PBEsol gives trigonal ordered Cd0.5Zn0.5S0.5Se0.5 in P3m1, trigonal (-0.8% biaxial strain in the (0001) plane) an energy difference ΔE with respect to the unstrained lattice of 1.039 meV/atom and a mean in-plane stress σ_∥ (positive = tensile) of -0.891 GPa.
r2SCAN predicts that trigonal CdIr2Sn2 in P-3m1, trigonal (+3% biaxial strain in the (0001) plane) (remark: doubtful) has an energy difference ΔE with respect to the unstrained lattice of 20.46 meV/atom.
PET-OMat-S (machine-learned potential) predicts that orthorhombic Co2Mo in Immm, orthorhombic (+3% biaxial strain in the (001) plane) has an energy difference ΔE with respect to the unstrained lattice of 27.09 meV/atom and a mean in-plane stress σ_∥ (positive = tensile) of 11.33 GPa.
HSE06+D3(BJ) predicts that beta-As2Te3 in R-3m, rhombohedral (-3% uniaxial strain along [0001]) has an energy difference ΔE with respect to the unstrained lattice of 4.568 meV/atom and a uniaxial stress (tension positive) of -1.833 GPa.
PBEsol predicts that orthorhombic CN2Si in Pmn21, orthorhombic (+1% biaxial strain in the (001) plane) has an energy difference ΔE with respect to the unstrained lattice of 2.588 meV/atom and a mean in-plane stress σ_∥ (positive = tensile) of 4.542 GPa.
rVV10 gives ottemannite S3Sn2 (-1% biaxial strain in the (001) plane) an energy difference ΔE with respect to the unstrained lattice of 0.959 meV/atom and a mean in-plane stress σ_∥ (positive = tensile) of -0.634 GPa.
PBEsol predicts that Sr6S5Se in C2/m (+2.25% biaxial strain in the (001) plane, other dimensions held) (remark: doubtful: two programs disagree under PBEsol) has an energy difference ΔE with respect to the unstrained lattice of 9.815 meV/atom.
MACE-MPA-0 (machine-learned potential) predicts that Sn2Pb3Se2Te3 in R3m (-2.4% uniaxial strain along [1-100], other dimensions held) has an energy difference ΔE with respect to the unstrained lattice of 3.829 meV/atom and a uniaxial stress (tension positive) of -1.623 GPa.
r2SCAN predicts that chalcopyrite ZnGeP2 in I-42d (+1% biaxial strain in the (110) plane) has an energy difference ΔE with respect to the unstrained lattice of 2.310 meV/atom and a mean in-plane stress σ_∥ (positive = tensile) of 1.835 GPa.
r2SCAN+D3(BJ) gives tetragonal AlBP2 in P-4m2, tetragonal (-1.5% uniaxial strain along [110]) an energy difference ΔE with respect to the unstrained lattice of 1.581 meV/atom and a uniaxial stress (tension positive) of -2.088 GPa.
SevenNet-0 (machine-learned potential) gives tetragonal GaMnSi in I4/mmm, tetragonal (+2% biaxial strain in the (001) plane, other dimensions held) an energy difference ΔE with respect to the unstrained lattice of 10.54 meV/atom and a mean in-plane stress σ_∥ (positive = tensile) of 5.614 GPa.
OFR2 predicts that monoclinic ordered Si1.5Ge0.5C3 in Cm, monoclinic (-0.75% biaxial strain in the (100) plane) has an energy difference ΔE with respect to the unstrained lattice of 1.971 meV/atom and a mean in-plane stress σ_∥ (positive = tensile) of -3.626 GPa.